| crystal | symmetry | method | result |
|---|---|---|---|
| BCoW | P21/m | r2SCAN | L* 81; a* (CIELAB colour) 0.00; CIE b* 2; chroma (C*_ab) 2 |
| AlMg3Sr2Zn4 | P-4m2 | r2SCAN | absorptive part of the interband relative permittivity at 0.5 eV 85; absorptive part of the interband relative permittivity at 0.75 eV 46; absorptive part of the interband relative permittivity at 1 eV 29; absorptive part of the interband relative permittivity at 1.25 eV 21; absorptive part of the interband relative permittivity at 1.5 eV 17; absorptive part of the interband relative permittivity at 2 eV 12 |
| C10H10Cl2N2 | C2/c | r²SCAN with spin–orbit coupling | energy separation of the spin-split valence bands 0.00 meV; spin-splitting coefficient α_VB 0.00 eV Å; magnitude of the conduction-band spin splitting 0.00 meV; spin-splitting strength α in the conduction band 0.00 eV Å |
| C6H16N2O10Te2V2 | P-1 | r²SCAN+rVV10 shifted to the HSE06 gap | refractive index n (λ → ∞) 1.88; electronic dielectric constant 3.52; index of refraction n for 589 nm light 1.93; birefringence in the long-wavelength limit 0.122; birefringence (λ = 589 nm) 0.146; Abbe number 25 |
| GeI6RbV | P312 | r²SCAN+U+rVV10 | E above hull 80 meV per atom; mass density 4.28 g/cm^3; formation energy per atom including spin-orbit coupling -0.684 eV per atom |
| AgGeLa4N | Cmcm | r2SCAN | reflectance (λ = 450 nm) 43 %; reflectance (λ = 550 nm) 44 %; reflectance (λ = 633 nm) 49 %; reflectance (λ = 650 nm) 50 % |
| WIr2Pt | Ama2 | r2SCAN | DOS at E_F with SOC 0.64 per eV per atom; cohesive energy including spin-orbit coupling 6.64 eV per atom |
| Cs2GeSe3 | C2/m | r2SCAN | r2SCAN band gap without spin-orbit coupling 2.06 eV |
| HfSnAs2 | P-6m2 | r2SCAN | absorptive part of the interband relative permittivity at 0.5 eV 12; absorptive part of the interband relative permittivity at 0.75 eV 14; absorptive part of the interband relative permittivity at 1 eV 21; absorptive part of the interband relative permittivity at 1.25 eV 28; absorptive part of the interband relative permittivity at 1.5 eV 20; absorptive part of the interband relative permittivity at 2 eV 23 |
| KGdMo2O8 (potassium gadolinium double molybdate) | P-1 | r2SCAN | modulus of rigidity (G) 27.8 GPa; Young's modulus E 70.6 GPa; Poisson's ratio ν 0.27; mass density 4.95 g/cm^3; bulk modulus (K) 50.5 GPa; A^U 0.47 |
| MgBeSe2 | Cm | r²SCAN shifted to the HSE06 gap | refractive index n (λ → ∞) 2.23; electronic dielectric constant 4.96; index of refraction n for 589 nm light 2.31; birefringence in the long-wavelength limit 0.014; birefringence (λ = 589 nm) 0.018; Abbe number 21 |
| Ti6GeSb2 | P-62m | r2SCAN | incompressibility 127 GPa |
| Ga3Rh2 | P-3m1 | r2SCAN | worst-axis ρ_0λ 11.9 ×10⁻¹⁶ Ω m² |
| Ac2CoO8Pu | P-1 | r²SCAN+U | average electron effective mass 2.20 m₀ |
| Ag5O10P2 | P-1 | r2SCAN | net magnetization 0.00 μ_B/atom |
| Ag2Mg3Zn3 | Pmmm | r2SCAN | hyperbolic spectral bandwidth Δ(ħω) 0.00 eV; average interband dielectric loss factor ε″ over the 800–2500 nm band 43 |
| K8SnSb4 | Fd-3m | HSE06 | calculated E_g 0.84 eV |
| ZrTi2ZnN | P4/mmm | r2SCAN | 4d-projected electron count per Zr site in the occupied bands 3.2; occupied Zr 4d band center relative to the Fermi level -2.19 eV; 3d-projected electron count per Ti site in the occupied bands 2.8; occupied Ti 3d band center relative to the Fermi level -1.88 eV; 3d-projected electron count per Zn site in the occupied bands 9.9; occupied Zn 3d band center relative to the Fermi level -7.12 eV |
| MnAu8Zn5 | I-4 | r2SCAN | net magnetization 0.00 μ_B/atom |
| Au4Ca2CuSi3 | P-4m2 | r2SCAN | absorption cross section per unit volume of a small sphere in water from 400 to 700 nm 20 μm²/μm³; absorption cross section per unit volume of a small sphere in water from 700 to 1350 nm 7.2 μm²/μm³ |
| CCrGaNb | P-3m1 | r2SCAN | maximum local spin magnetic moment μ_spin within a sphere 2.10 μB |
| MnO6VW | P-1 | HSE06 | calculated E_g 2.64 eV |
| C6H4BCl3N2Se | C2/m | r²SCAN+rVV10 | EFG V_zz (B) -0.35 ×10²¹ V/m²; asymmetry parameter of the electric field gradient at B 0.57; absolute value of the nuclear quadrupole coupling constant of boron 0.346 MHz; maximum boron nuclear quadrupole resonance (NQR) frequency 0.182 MHz; EFG V_zz (Se) 47.7 ×10²¹ V/m²; asymmetry parameter of the electric field gradient at Se 0.61 |
| CuNi2Y | R-3m | r2SCAN | absorptive part of the interband relative permittivity at 3 eV 10; absorptive part of the interband relative permittivity at 5 eV 4.7 |